TaRuCo2 (P4/mmm), +1.2% uniaxial strain along [100]; BEEF-vdW; electronic DOS in a window of about ±0.2 eV centered on the Fermi energy 1.075 states/eV per atom; Fermi velocity averaged over the Fermi surface 3.082 10⁵ m/s; E(ε) − E(0) 1.137 meV atom⁻¹; uniaxial stress σ (positive in tension) 2.334 GPa